First-principles data

Formula  Space group  Case  Functional  Energy quantum of the softest of the three localised phosphorus vibrations with the host held fixed [meV]  Intermediate ħω of the three localized P modes in a rigid host lattice [meV]  Highest of the three localised-mode energies of phosphorus (frozen host) [meV]
VSi2  P6222, hexagonal  P trapped at a vacancy of V, P coordinated by 8 Si and 4 V, one Si atom displaced from its own site onto the V sublattice  r2SCAN meta-GGA  38  39  47